hexagonal AgAl in P6̄m2, no. 187, (112̄0) face, 5.9 Å film by GGA-PBEsol -> computed band gap 0.00 eV